optB88-vdW//r2SCAN+rVV10 predicts that the reaction O-H* + Cu(dmap)2 → O-Cu(dmap)* + Hdmap (Cu(dmap)2 = bis(1-dimethylamino-2-propoxo)copper) at a full inhibitor layer of (dimethylamino)trimethylsilane (bound by SiMe3(NMe2) + H* → SiC3H9* + C2H7N; 0.7 per nm²) on methylated amorphous SiO2 (a model of SiOCH), with 2.8 Si-CH3 and 1.4 OH per nm² (1.45 nm² cell) (remark: not checked against measurements; one patch of a glass that a learned potential made; the slab may have a lower form) has a transition-state energy (relative to the separated reactants) of -0.60 eV, an activation barrier (from the adsorbed state) of 0.60 eV, a shift of the transition-state energy by the inhibitor (inhibited less uninhibited surface, each at its best site) of 0.63 eV, a reaction energy (from the separated reactants to the adsorbed products) of -0.82 eV and a reaction energy (from the separated reactants to the separated products) of 0.40 eV.
r2SCAN+rVV10 predicts that the reaction Si(NCO)4 → Si(NCO)3* + NCO* at a full inhibitor layer of aniline (bound by aniline → C6H6N* + ½ H2; 5.4 per nm²), less one molecule per cell, on clean Cu(111) surface (supercell area of 1.48 nm²) (remark: not checked against measurements; a higher saddle may lie on the way; a surface atom is drawn up, over an unknown barrier; an unconfirmed saddle) has a transition-state energy (relative to the separated reactants) of 2.31 eV, an activation barrier (from the adsorbed state) of 2.78 eV and a shift of the transition-state energy by the inhibitor (inhibited less uninhibited surface, each at its best site) of 2.03 eV.